Relaxed structures from a DFT study of interstitial B at the Si core of the basal 90° Shockley partial in SiC (P63mc)

They can include metastable forms and reference structures, such as a clean host or a free molecule. Learned potentials proposed many of the starting structures, and made any amorphous part.

The host after the guest has left (448 C and 448 Si atoms), relaxed in r2SCAN:
896
Lattice="19.5527 -20.1928 -1.5565 17.7566 20.1928 1.5522 0 0 12.3107" pbc="T T T"
Si 8.974 -2.387 -0.186
C 8.889 -5.505 -0.067
Si 26.611 -4.622 -0.051
C 26.546 -2.691 -0.11
C 17.571 -17.965 -0.009
Si 19.365 -17.343 -0.006
C 19.452 -15.45 -0.011
Si 15.944 -14.787 -0.012
Si 21.241 -14.825 -0.012
C 15.973 -12.9 -0.014
C 21.282 -12.923 -0.015
Si 14.206 -12.276 -0.02
Si 19.511 -12.289 -0.014
Si 24.852 -12.311 -0.023
C 14.204 -10.402 -0.02
C 19.519 -10.398 -0.014
C 24.864 -10.399 -0.019
Si 12.429 -9.791 -0.025
Si 17.741 -9.767 -0.015
Si 23.082 -9.758 -0.015
Si 28.432 -9.761 -0.023
C 12.411 -7.917 -0.026
C 17.719 -7.874 -0.013
C 23.073 -7.848 -0.011
C 28.44 -7.831 -0.021
Si 8.883 -7.354 -0.043
Si 14.171 -7.283 -0.017
Si 19.488 -7.243 -0.01
Si 24.855 -7.202 -0.015
Si 30.231 -7.204 -0.007
C 14.13 -5.406 -0.01
C 19.433 -5.353 -0.005
C 24.824 -5.293 -0.016
C 30.253 -5.285 0.006
Si 10.644 -4.888 -0.022
Si 5.408 -4.814 -0.024
Si 15.875 -4.748 -0.004
Si 21.197 -4.71 -0.005
Si 32.073 -4.687 -0.001
C 10.653 -3.057 -0.009
C 5.49 -2.927 -0.019
C 15.775 -2.857 0.007
C 21.076 -2.815 0.002
C 32.146 -2.78 0.012
Si 13.99 -2.254 0.007
Si 3.79 -2.24 0.012
Si 19.259 -2.198 0.007
Si 24.624 -2.123 -0.026
Si 30.351 -2.107 0.022
C 13.788 -0.366 0.033
C 19.035 -0.314 0.021
C 24.191 -0.271 0.04
C 35.99 -0.304 0.015
Si 17.233 0.31 0.024
Si 22.455 0.348 0.026
Si 32.447 0.372 0.034
C 4.057 -0.347 0.075
C 30.567 -0.214 0.075
Si 5.933 0.242 0.124
Si 11.992 0.228 0.074
Si 9.406 0.203 1.203
C 26.847 -0.233 1.33
C 8.072 -3.028 1.361
C 8.968 2.095 1.414
C 20.232 -17.98 1.535
C 22.119 -15.466 1.529
C 16.81 -15.429 1.527
Si 23.919 -14.852 1.521
Si 18.587 -14.807 1.528
C 13.328 -12.876 1.522
C 18.625 -12.912 1.526
C 23.953 -12.94 1.519
Si 16.859 -12.278 1.524
Si 22.177 -12.297 1.523
C 11.549 -10.409 1.513
C 16.86 -10.396 1.523
C 22.189 -10.397 1.524
C 27.538 -10.409 1.516
Si 9.772 -9.807 1.508
Si 15.084 -9.775 1.52
Si 20.407 -9.764 1.526
Si 25.758 -9.756 1.52
C 9.764 -7.943 1.502
C 15.062 -7.893 1.521
C 20.389 -7.864 1.529
C 25.757 -7.833 1.524
Si 11.529 -7.325 1.519
Si 16.824 -7.257 1.527
Si 22.164 -7.229 1.529
Si 27.541 -7.182 1.514
C 6.256 -5.457 1.512
C 11.509 -5.464 1.526
C 16.772 -5.372 1.534
C 22.115 -5.334 1.533
C 27.527 -5.255 1.506
Si 8.029 -4.878 1.453
Si 13.242 -4.787 1.529
Si 18.527 -4.727 1.538
Si 23.889 -4.683 1.528
Si 29.326 -4.596 1.531
C 2.888 -2.872 1.542
C 13.168 -2.897 1.544
C 18.413 -2.833 1.549
C 23.776 -2.787 1.53
C 29.311 -2.622 1.543
Si 6.372 -2.359 1.525
Si 11.396 -2.312 1.527
Si 21.932 -2.177 1.543
Si 33.104 -2.169 1.547
Si 27.35 -2.069 1.468
Si 35.142 0.338 1.55
Si 25.073 0.372 1.529
C 24.957 2.274 1.517
C 30.11 2.366 1.544
Si 5.181 2.796 1.545
Si 10.753 2.756 1.516
Si 21.463 2.863 1.548
Si 31.873 2.923 1.545
Si 26.669 2.97 1.484
C 5.248 4.696 1.535
C 10.688 4.659 1.53
C 16.068 4.711 1.544
C 21.394 4.748 1.54
C 26.661 4.831 1.505
C 31.931 4.799 1.539
Si 7.056 5.307 1.507
Si 12.47 5.315 1.539
Si 17.838 5.353 1.542
Si 23.144 5.405 1.537
Si 28.424 5.447 1.521
C 7.077 7.229 1.523
C 12.443 7.226 1.539
C 17.798 7.249 1.539
C 23.117 7.282 1.532
C 28.425 7.315 1.525
Si 10.654 7.854 1.535
Si 16.013 7.869 1.54
Si 21.341 7.886 1.535
Si 26.651 7.913 1.52
C 10.657 9.772 1.539
C 16.006 9.764 1.541
C 21.328 9.764 1.535
C 26.644 9.774 1.522
Si 14.229 10.402 1.542
Si 19.558 10.395 1.538
Si 24.867 10.381 1.528
C 24.866 12.249 1.528
C 14.25 12.31 1.546
C 19.572 12.285 1.541
Si 16.039 12.93 1.546
Si 21.347 12.897 1.538
C 21.389 14.779 1.541
Si 16.611 -2.217 1.551
C 11.156 -0.422 1.594
C 1.344 -0.318 1.556
C 16.393 -0.331 1.575
C 21.662 -0.299 1.574
C 33.323 -0.276 1.555
Si 3.152 0.301 1.57
Si 14.571 0.284 1.592
Si 19.879 0.325 1.564
C 3.352 2.193 1.552
C 14.382 2.177 1.554
C 19.72 2.218 1.551
Si 16.154 2.82 1.552
C 16.093 14.825 1.552
Si 17.889 15.45 1.551
C 17.998 17.347 1.56
Si 16.247 17.994 1.563
Si 29.894 0.521 1.729
C 6.745 -0.524 1.76
C 8.277 -0.528 2.472
Si 27.725 0.543 2.771
Si 8.808 -2.358 2.905
Si 8.882 -7.34 3.037
C 8.878 -5.48 3.016
Si 10.617 -4.832 3.047
Si 26.595 -4.646 3.048
C 26.5 -2.747 3.025
C 27.545 2.39 3.012
Si 7.941 2.718 2.972
C 7.954 4.641 3.025
C 17.585 -17.962 3.072
Si 19.372 -17.34 3.074
C 19.455 -15.447 3.068
Si 15.957 -14.775 3.066
Si 21.243 -14.822 3.067
C 15.981 -12.892 3.064
C 21.283 -12.921 3.064
Si 14.212 -12.271 3.061
Si 19.512 -12.288 3.065
Si 24.854 -12.313 3.056
C 14.208 -10.4 3.06
C 19.52 -10.396 3.066
C 24.865 -10.4 3.06
Si 12.432 -9.794 3.054
Si 17.741 -9.766 3.065
Si 23.081 -9.761 3.064
Si 28.431 -9.757 3.055
C 12.417 -7.926 3.053
C 17.719 -7.874 3.067
C 23.07 -7.852 3.067
C 28.437 -7.824 3.056
Si 14.173 -7.284 3.06
Si 19.488 -7.243 3.069
Si 24.849 -7.208 3.065
Si 30.226 -7.19 3.061
C 14.133 -5.407 3.064
C 19.435 -5.353 3.075
C 24.813 -5.305 3.069
C 30.243 -5.256 3.065
Si 5.409 -4.819 3.061
Si 15.874 -4.748 3.074
Si 21.201 -4.71 3.078
Si 32.072 -4.68 3.07
C 5.496 -2.941 3.072
C 10.575 -2.937 3.056
C 15.77 -2.854 3.086
C 21.088 -2.816 3.092
C 32.147 -2.779 3.08
Si 3.785 -2.249 3.081
Si 13.98 -2.249 3.09
Si 19.268 -2.201 3.091
Si 24.635 -2.145 3.074
Si 30.36 -2.068 3.098
C 3.971 -0.351 3.113
C 13.699 -0.367 3.146
C 19.058 -0.316 3.108
C 24.327 -0.27 3.098
C 36.009 -0.302 3.084
Si 5.765 0.239 3.147
Si 0.507 0.321 3.098
Si 17.252 0.31 3.105
Si 22.532 0.346 3.094
Si 32.545 0.373 3.124
C 6.067 2.13 3.068
C 11.662 2.119 3.088
C 17.073 2.203 3.09
C 22.363 2.237 3.08
C 32.716 2.265 3.084
Si 2.487 2.83 3.094
Si 13.453 2.781 3.093
Si 18.828 2.84 3.088
Si 24.097 2.889 3.066
Si 34.49 2.874 3.084
Si 29.289 3.016 3.072
C 13.377 4.68 3.081
C 18.742 4.727 3.081
C 24.04 4.773 3.064
C 29.303 4.864 3.071
Si 9.758 5.278 3.064
Si 15.157 5.334 3.082
Si 20.501 5.37 3.077
Si 25.786 5.436 3.05
Si 31.075 5.445 3.077
C 9.757 7.208 3.072
C 15.121 7.238 3.08
C 20.463 7.259 3.074
C 25.77 7.305 3.058
Si 7.977 7.863 3.066
Si 13.332 7.86 3.079
Si 18.683 7.876 3.077
Si 23.995 7.901 3.066
Si 29.31 7.92 3.066
C 13.331 9.766 3.08
C 18.672 9.763 3.077
C 23.984 9.768 3.068
Si 11.552 10.419 3.079
Si 16.899 10.398 3.079
Si 22.212 10.388 3.073
C 11.568 12.342 3.085
C 16.919 12.296 3.082
C 22.217 12.268 3.075
Si 18.7 12.916 3.081
Si 23.99 12.867 3.067
Si 13.365 12.954 3.084
C 18.753 14.807 3.086
C 13.408 14.856 3.09
Si 20.539 15.426 3.083
Si 15.218 15.469 3.091
C 15.319 17.37 3.1
Si 18.911 17.978 3.098
C 30.764 -0.207 3.194
Si 11.82 0.219 3.19
Si 8.339 0.213 4.294
C 26.995 -0.227 4.404
C 8.057 -3.008 4.495
Si 27.396 -2.073 4.547
C 8.795 2.081 4.503
C 20.232 -17.979 4.614
Si 22.038 -17.36 4.615
C 22.119 -15.465 4.605
C 16.811 -15.431 4.607
Si 18.587 -14.808 4.608
Si 23.919 -14.85 4.597
C 13.327 -12.879 4.599
C 18.624 -12.912 4.605
C 23.953 -12.939 4.595
Si 16.858 -12.28 4.605
Si 22.178 -12.296 4.602
C 11.55 -10.408 4.593
C 16.86 -10.397 4.605
C 22.19 -10.396 4.604
C 27.539 -10.408 4.593
Si 9.773 -9.807 4.583
Si 15.084 -9.774 4.601
Si 20.408 -9.763 4.605
Si 25.759 -9.755 4.599
C 9.765 -7.945 4.575
C 15.062 -7.891 4.601
C 20.391 -7.862 4.608
C 25.759 -7.832 4.603
Si 11.528 -7.323 4.583
Si 16.824 -7.257 4.606
Si 22.168 -7.226 4.608
Si 27.544 -7.181 4.598
C 6.256 -5.463 4.594
C 11.507 -5.459 4.58
C 16.772 -5.372 4.612
C 22.122 -5.33 4.615
C 27.536 -5.253 4.595
Si 8.02 -4.869 4.553
Si 13.247 -4.799 4.603
Si 18.527 -4.728 4.616
Si 23.899 -4.675 4.619
Si 29.339 -4.598 4.606
C 2.892 -2.867 4.622
C 13.181 -2.919 4.616
C 18.413 -2.836 4.626
C 23.803 -2.772 4.641
C 29.34 -2.623 4.617
Si 11.414 -2.365 4.627
Si 6.376 -2.3 4.608
Si 16.612 -2.219 4.625
Si 21.957 -2.179 4.634
Si 33.132 -2.171 4.614
C 1.359 -0.317 4.649
C 16.406 -0.333 4.637
C 33.404 -0.282 4.635
Si 14.596 0.285 4.647
Si 19.917 0.325 4.643
Si 35.183 0.337 4.629
Si 25.212 0.389 4.599
C 3.367 2.188 4.637
C 14.398 2.179 4.627
C 19.734 2.217 4.626
C 24.986 2.277 4.599
C 30.162 2.416 4.612
Si 10.683 2.684 4.6
Si 5.201 2.781 4.629
Si 16.162 2.823 4.626
Si 21.479 2.857 4.619
Si 31.911 2.949 4.619
Si 26.688 2.978 4.556
C 10.654 4.619 4.61
C 5.255 4.687 4.615
C 16.072 4.713 4.62
C 21.4 4.743 4.613
C 26.67 4.839 4.584
C 31.95 4.82 4.616
Si 7.063 5.294 4.587
Si 12.452 5.295 4.616
Si 17.84 5.355 4.618
Si 23.151 5.396 4.601
Si 28.428 5.465 4.606
C 7.08 7.222 4.601
C 12.434 7.216 4.616
C 17.799 7.25 4.616
C 23.119 7.277 4.602
C 28.426 7.327 4.608
Si 10.651 7.855 4.612
Si 16.013 7.869 4.617
Si 21.343 7.884 4.61
Si 26.65 7.917 4.597
C 10.655 9.773 4.614
C 16.007 9.764 4.617
C 21.329 9.762 4.612
C 26.642 9.776 4.598
Si 14.23 10.404 4.617
Si 19.558 10.393 4.616
Si 24.868 10.385 4.604
C 14.252 12.311 4.619
C 19.572 12.284 4.619
C 24.866 12.255 4.604
Si 16.041 12.929 4.62
Si 21.346 12.896 4.615
C 16.096 14.824 4.624
C 21.388 14.777 4.619
Si 17.892 15.45 4.626
C 18.005 17.348 4.635
Si 16.255 17.995 4.635
C 6.593 -0.404 4.689
C 21.742 -0.296 4.655
Si 3.179 0.297 4.671
C 11.024 -0.535 4.838
Si 30.032 0.562 4.757
C 9.482 -0.555 5.514
Si 27.923 0.571 5.789
Si 8.973 -2.387 5.97
C 19.454 -15.45 6.148
Si 15.939 -14.797 6.143
Si 21.243 -14.825 6.146
C 15.97 -12.906 6.141
C 21.283 -12.922 6.143
Si 14.206 -12.276 6.14
Si 19.511 -12.289 6.144
Si 24.853 -12.31 6.134
C 14.204 -10.402 6.139
C 19.52 -10.397 6.144
C 24.865 -10.399 6.138
Si 12.429 -9.79 6.132
Si 17.742 -9.767 6.144
Si 23.084 -9.756 6.142
Si 28.433 -9.761 6.133
C 12.411 -7.916 6.13
C 17.72 -7.874 6.145
C 23.077 -7.845 6.146
C 28.442 -7.831 6.134
Si 8.882 -7.354 6.112
Si 14.17 -7.283 6.14
Si 19.489 -7.242 6.148
Si 24.86 -7.198 6.144
Si 30.236 -7.206 6.131
C 8.889 -5.505 6.088
C 14.129 -5.406 6.146
C 30.266 -5.29 6.127
Si 10.643 -4.888 6.134
Si 5.408 -4.813 6.131
Si 32.092 -4.698 6.14
Si 26.628 -4.618 6.144
C 10.652 -3.057 6.147
C 5.49 -2.927 6.136
C 32.193 -2.803 6.143
C 26.59 -2.685 6.148
Si 30.426 -2.109 6.149
C 11.689 2.12 6.143
C 27.543 2.379 6.082
Si 7.952 2.722 6.091
Si 24.096 2.911 6.136
Si 29.289 3.006 6.141
C 7.957 4.644 6.125
C 24.04 4.788 6.133
Si 9.758 5.282 6.144
Si 25.787 5.446 6.122
C 9.758 7.21 6.149
C 20.463 7.259 6.149
C 25.77 7.312 6.134
Si 7.978 7.863 6.143
Si 23.995 7.903 6.139
Si 29.312 7.923 6.148
C 23.983 9.769 6.142
Si 22.211 10.389 6.15
C 11.57 12.341 6.15
Si 23.99 12.865 6.146
C 17.581 -17.967 6.155
Si 19.371 -17.343 6.155
C 19.436 -5.353 6.153
C 24.836 -5.286 6.152
Si 15.873 -4.75 6.151
Si 21.201 -4.708 6.155
C 15.773 -2.859 6.162
C 21.087 -2.815 6.167
Si 13.988 -2.255 6.162
Si 3.789 -2.239 6.167
Si 19.268 -2.202 6.165
Si 24.707 -2.116 6.186
C 13.784 -0.367 6.188
C 4.053 -0.347 6.231
C 19.061 -0.317 6.174
C 36.015 -0.304 6.173
C 24.495 -0.23 6.232
C 30.858 -0.247 6.206
Si 11.99 0.228 6.229
Si 0.502 0.322 6.18
Si 17.245 0.309 6.177
Si 22.609 0.36 6.188
Si 32.598 0.36 6.18
C 6.098 2.139 6.185
C 17.072 2.202 6.166
C 22.374 2.242 6.156
C 32.722 2.257 6.161
Si 13.465 2.794 6.155
Si 18.83 2.839 6.162
Si 34.495 2.872 6.165
C 13.382 4.687 6.156
C 18.742 4.727 6.156
C 29.305 4.858 6.151
Si 15.16 5.338 6.156
Si 20.503 5.369 6.15
Si 31.075 5.441 6.152
C 15.123 7.24 6.156
Si 13.333 7.86 6.153
Si 18.684 7.876 6.154
C 13.332 9.766 6.154
C 18.672 9.763 6.155
Si 11.553 10.418 6.151
Si 16.899 10.398 6.156
C 16.919 12.296 6.159
C 22.216 12.268 6.153
Si 18.7 12.917 6.158
Si 13.367 12.95 6.155
C 13.414 14.849 6.156
C 18.754 14.807 6.162
Si 20.539 15.429 6.161
Si 15.225 15.465 6.163
C 15.337 17.361 6.17
Si 18.914 17.979 6.177
Si 5.931 0.242 6.28
Si 9.405 0.203 7.358
C 8.071 -3.029 7.517
C 28.2 -0.224 7.463
Si 8.029 -4.878 7.609
Si 27.688 -2.073 7.612
C 8.967 2.095 7.569
Si 26.672 2.992 7.631
C 20.231 -17.982 7.697
C 22.119 -15.468 7.686
C 16.798 -15.44 7.683
Si 23.919 -14.852 7.677
Si 18.579 -14.813 7.684
C 13.322 -12.895 7.675
C 18.62 -12.916 7.682
C 23.953 -12.94 7.675
Si 16.852 -12.287 7.681
Si 22.178 -12.296 7.68
C 11.549 -10.411 7.671
C 16.858 -10.402 7.681
C 22.191 -10.394 7.681
C 27.54 -10.411 7.671
Si 9.772 -9.808 7.664
Si 15.083 -9.778 7.678
Si 20.409 -9.762 7.683
Si 25.761 -9.754 7.677
C 9.764 -7.944 7.658
C 15.062 -7.895 7.678
C 20.394 -7.861 7.686
C 25.765 -7.83 7.68
Si 11.529 -7.326 7.675
Si 16.823 -7.258 7.683
Si 22.171 -7.222 7.685
Si 27.55 -7.185 7.677
C 6.256 -5.458 7.667
C 11.508 -5.465 7.682
C 16.771 -5.373 7.689
C 22.127 -5.325 7.691
C 27.561 -5.257 7.674
Si 13.241 -4.788 7.684
Si 18.525 -4.727 7.692
Si 23.904 -4.664 7.692
Si 29.393 -4.662 7.682
C 2.887 -2.872 7.698
C 13.166 -2.897 7.699
C 18.409 -2.835 7.699
C 23.808 -2.763 7.707
C 29.474 -2.765 7.684
Si 6.372 -2.359 7.681
Si 11.395 -2.312 7.682
Si 16.608 -2.218 7.703
Si 21.957 -2.174 7.703
Si 33.138 -2.18 7.695
C 11.154 -0.422 7.75
C 1.344 -0.318 7.719
C 16.392 -0.332 7.721
C 21.734 -0.291 7.707
C 33.393 -0.289 7.729
Si 3.151 0.301 7.729
Si 14.57 0.284 7.743
Si 19.914 0.328 7.703
Si 35.178 0.333 7.719
Si 29.97 0.385 7.685
C 3.353 2.193 7.71
C 14.383 2.177 7.707
C 19.731 2.219 7.697
C 30.089 2.286 7.675
C 24.933 2.364 7.699
Si 5.181 2.796 7.701
Si 10.752 2.757 7.671
Si 16.156 2.821 7.703
Si 21.474 2.862 7.692
Si 31.861 2.892 7.691
C 5.248 4.696 7.691
C 10.688 4.659 7.685
C 16.069 4.711 7.697
C 21.398 4.748 7.687
C 26.667 4.849 7.655
C 31.923 4.778 7.69
Si 7.056 5.307 7.663
Si 12.469 5.315 7.694
Si 17.84 5.354 7.695
Si 23.145 5.411 7.672
Si 28.427 5.459 7.683
C 7.077 7.229 7.678
C 12.443 7.226 7.694
C 17.799 7.249 7.693
C 23.117 7.287 7.676
C 28.426 7.324 7.686
Si 10.654 7.854 7.689
Si 16.013 7.869 7.695
Si 21.341 7.887 7.686
Si 26.651 7.918 7.675
C 10.658 9.772 7.69
C 16.007 9.764 7.695
C 21.327 9.765 7.689
C 26.644 9.778 7.676
Si 14.229 10.401 7.694
Si 19.557 10.395 7.693
Si 24.866 10.382 7.682
C 24.865 12.249 7.683
C 14.251 12.308 7.695
C 19.571 12.286 7.697
Si 16.04 12.928 7.698
Si 21.346 12.897 7.693
C 16.096 14.821 7.701
C 21.388 14.779 7.696
Si 17.892 15.448 7.703
C 18.007 17.344 7.712
Si 16.26 17.993 7.713
C 6.744 -0.524 7.915
Si 25.16 0.52 7.883
C 8.276 -0.528 8.627
Si 27.326 0.524 8.925
Si 8.808 -2.358 9.06
Si 7.942 2.718 9.128
C 17.562 -17.969 9.229
Si 19.359 -17.345 9.23
C 19.448 -15.452 9.223
Si 15.931 -14.803 9.22
Si 21.238 -14.825 9.222
C 15.967 -12.912 9.219
C 21.28 -12.922 9.218
Si 14.203 -12.283 9.216
Si 19.509 -12.29 9.22
Si 24.855 -12.313 9.211
C 14.205 -10.409 9.215
C 19.519 -10.398 9.22
C 24.867 -10.4 9.215
Si 12.431 -9.797 9.21
Si 17.741 -9.768 9.219
Si 23.086 -9.755 9.219
Si 28.433 -9.764 9.211
C 12.417 -7.928 9.208
C 17.72 -7.875 9.221
C 23.081 -7.841 9.223
C 28.445 -7.838 9.213
Si 8.882 -7.342 9.193
Si 14.172 -7.285 9.215
Si 19.489 -7.242 9.224
Si 24.866 -7.192 9.22
Si 30.241 -7.221 9.218
C 8.878 -5.481 9.171
C 14.132 -5.407 9.219
C 19.434 -5.352 9.229
C 24.845 -5.273 9.222
C 30.277 -5.318 9.223
Si 5.408 -4.82 9.217
Si 10.617 -4.832 9.202
Si 15.873 -4.747 9.228
Si 21.199 -4.707 9.228
Si 32.095 -4.707 9.225
Si 26.642 -4.593 9.2
C 5.495 -2.942 9.228
C 10.574 -2.937 9.212
C 15.769 -2.854 9.239
C 21.079 -2.813 9.232
C 32.198 -2.809 9.232
C 26.631 -2.612 9.17
Si 3.784 -2.249 9.238
Si 13.979 -2.248 9.244
Si 19.263 -2.199 9.236
Si 30.428 -2.152 9.232
Si 24.679 -2.096 9.245
C 19.055 -0.314 9.237
Si 17.25 0.311 9.246
Si 32.518 0.353 9.247
C 6.068 2.13 9.224
C 11.662 2.119 9.242
C 17.072 2.204 9.24
C 22.341 2.249 9.238
C 32.689 2.243 9.235
C 27.502 2.373 9.164
Si 13.454 2.782 9.246
Si 18.828 2.842 9.237
Si 29.254 2.943 9.209
Si 34.472 2.862 9.239
Si 24.046 2.964 9.223
C 7.954 4.641 9.181
C 13.378 4.68 9.235
C 18.743 4.729 9.233
C 24.021 4.823 9.216
C 29.293 4.816 9.218
Si 9.759 5.279 9.219
Si 15.158 5.334 9.237
Si 20.503 5.372 9.228
Si 31.059 5.418 9.227
Si 25.78 5.451 9.199
C 9.758 7.208 9.227
C 15.123 7.237 9.234
C 20.465 7.261 9.227
C 25.769 7.315 9.211
Si 7.978 7.862 9.221
Si 13.334 7.859 9.234
Si 18.684 7.877 9.231
Si 23.992 7.902 9.219
Si 29.31 7.919 9.224
C 13.334 9.765 9.234
C 18.672 9.764 9.232
C 23.982 9.768 9.222
Si 11.555 10.414 9.23
Si 16.898 10.398 9.235
Si 22.21 10.389 9.228
C 11.573 12.334 9.229
C 16.917 12.296 9.238
C 22.216 12.269 9.23
Si 13.369 12.945 9.235
Si 18.698 12.917 9.237
Si 23.989 12.867 9.222
C 13.419 14.843 9.238
C 18.752 14.807 9.242
Si 20.538 15.426 9.239
Si 15.227 15.462 9.242
C 3.972 -0.351 9.271
C 13.699 -0.366 9.299
C 30.724 -0.263 9.251
C 36.006 -0.305 9.265
C 24.294 -0.24 9.338
Si 5.765 0.239 9.304
Si 11.82 0.219 9.344
Si 0.505 0.319 9.267
Si 22.51 0.356 9.277
Si 2.486 2.829 9.253
C 15.342 17.359 9.25
Si 18.91 17.978 9.255
Si 8.34 0.212 10.449
C 28.068 -0.227 10.554
C 23.952 -12.939 10.75
C 11.549 -10.414 10.747
C 27.539 -10.411 10.748
Si 9.773 -9.81 10.739
C 9.765 -7.947 10.73
Si 11.528 -7.324 10.738
Si 27.547 -7.185 10.747
C 6.257 -5.464 10.749
C 11.507 -5.459 10.735
C 27.553 -5.258 10.739
Si 8.02 -4.869 10.708
C 8.057 -3.008 10.65
Si 27.646 -2.083 10.696
C 8.796 2.081 10.659
Si 26.642 3.002 10.709
C 26.657 4.852 10.735
Si 7.063 5.293 10.742
C 20.225 -17.98 10.767
Si 22.034 -17.361 10.768
C 22.117 -15.466 10.759
C 16.797 -15.439 10.76
Si 23.918 -14.851 10.751
Si 18.578 -14.813 10.761
C 13.32 -12.895 10.754
C 18.62 -12.916 10.758
Si 16.853 -12.285 10.756
Si 22.177 -12.296 10.755
C 16.858 -10.401 10.756
C 22.19 -10.395 10.757
Si 15.083 -9.777 10.753
Si 20.408 -9.763 10.758
Si 25.76 -9.755 10.753
C 15.062 -7.892 10.755
C 20.391 -7.862 10.761
C 25.762 -7.832 10.757
Si 16.823 -7.257 10.76
Si 22.168 -7.225 10.761
C 16.771 -5.372 10.766
C 22.119 -5.33 10.764
Si 13.248 -4.798 10.758
Si 18.525 -4.726 10.768
Si 23.894 -4.674 10.759
Si 29.38 -4.659 10.76
C 2.89 -2.867 10.779
C 13.182 -2.918 10.771
C 18.411 -2.833 10.776
C 23.778 -2.782 10.755
C 29.443 -2.758 10.764
Si 11.415 -2.365 10.782
Si 6.376 -2.3 10.764
Si 16.611 -2.217 10.778
Si 21.931 -2.172 10.771
Si 33.11 -2.178 10.785
C 6.594 -0.404 10.845
C 1.359 -0.319 10.811
C 16.406 -0.331 10.785
C 21.648 -0.294 10.79
C 33.312 -0.283 10.808
Si 3.179 0.296 10.83
Si 14.596 0.286 10.799
Si 19.869 0.327 10.786
Si 35.134 0.334 10.796
Si 29.845 0.393 10.752
C 3.367 2.187 10.794
C 14.398 2.18 10.78
C 19.715 2.22 10.78
C 30.065 2.275 10.751
C 24.889 2.396 10.76
Si 10.684 2.684 10.755
Si 5.201 2.781 10.785
Si 16.162 2.823 10.779
Si 21.458 2.867 10.778
Si 31.838 2.884 10.768
C 10.655 4.619 10.765
C 5.255 4.686 10.771
C 16.073 4.713 10.774
C 21.393 4.751 10.77
C 31.912 4.77 10.768
Si 12.453 5.295 10.771
Si 17.842 5.355 10.773
Si 23.141 5.413 10.765
Si 28.425 5.443 10.755
C 7.08 7.221 10.756
C 12.436 7.215 10.771
C 17.8 7.25 10.771
C 23.116 7.288 10.763
C 28.427 7.312 10.76
Si 10.653 7.854 10.767
Si 16.015 7.869 10.772
Si 21.34 7.888 10.767
Si 26.651 7.912 10.753
C 10.659 9.772 10.77
C 16.007 9.764 10.773
C 21.327 9.765 10.767
C 26.643 9.772 10.754
Si 14.229 10.403 10.774
Si 19.556 10.395 10.771
Si 24.868 10.382 10.76
C 14.25 12.31 10.778
C 19.57 12.285 10.775
C 24.866 12.253 10.76
Si 16.039 12.929 10.779
Si 21.345 12.896 10.771
C 16.094 14.824 10.784
C 21.387 14.777 10.775
Si 17.891 15.449 10.783
C 18.003 17.347 10.795
Si 16.253 17.992 10.798
Si 25.017 0.54 10.904
C 11.026 -0.535 10.993
C 9.484 -0.555 11.669
Si 27.125 0.541 11.946
C 27.494 2.353 12.235
Si 7.953 2.722 12.246
Si 0.489 0.321 12.333
C 6.099 2.139 12.34
C 11.69 2.12 12.299
C 17.065 2.203 12.324
C 22.336 2.245 12.32
C 32.678 2.253 12.315
Si 13.466 2.793 12.311
Si 18.822 2.841 12.321
Si 24.055 2.936 12.316
Si 29.251 2.933 12.29
Si 34.467 2.863 12.316
C 7.958 4.644 12.28
C 13.383 4.687 12.311
C 18.74 4.728 12.314
C 24.024 4.804 12.31
C 29.288 4.809 12.296
Si 9.759 5.282 12.299
Si 15.161 5.337 12.312
Si 20.5 5.372 12.311
Si 25.779 5.443 12.286
Si 31.057 5.417 12.307
C 9.759 7.21 12.305
C 15.124 7.239 12.311
C 20.463 7.261 12.307
C 25.768 7.309 12.292
Si 7.978 7.862 12.298
Si 13.334 7.859 12.309
Si 18.683 7.876 12.31
Si 23.993 7.902 12.301
Si 29.309 7.916 12.3
C 13.333 9.765 12.311
C 18.671 9.764 12.311
C 23.983 9.768 12.3
Si 11.554 10.415 12.313
Si 16.898 10.398 12.313
Si 22.21 10.388 12.306
C 11.571 12.334 12.32
C 16.917 12.297 12.317
C 22.216 12.268 12.308
Si 13.366 12.948 12.32
Si 18.699 12.917 12.315
Si 23.991 12.864 12.301
C 13.412 14.849 12.328
C 18.752 14.808 12.32
Si 20.538 15.429 12.318
Si 15.22 15.467 12.326
C 15.323 17.367 12.336
Si 18.912 17.978 12.336
